HSE06 on r²SCAN geometries gives an O atom (bonded to 2 In, 1 Ga and 1 Zn; 3.66 Å from the defect) at interstitial H (charge -1; as a hydroxyl; nearest metals Ga at 2.5 Å, Ga at 2.6 Å, Zn at 2.6 Å, Ga at 2.8 Å and Zn at 2.9 Å) in a-InGaZnO4 model prepared by cooling at 270 K/ps (remark: such values missed their lab check; a learned potential made the glass; it may ionize in a larger cell; metals trap two of the electrons, and in HSE06 such forms are almost never as stable as charge +1) a ¹⁷O quadrupolar coupling constant C_Q of -2.33 MHz.